Q: What does GGA-PBE give for C3HfV2 (space group Immm) (remark: doubtful: it includes the strain energy of another functional's geometry)?
A: The energy of mixing from HfC and VC in the Fm-3m structure is 116.5 meV/atom.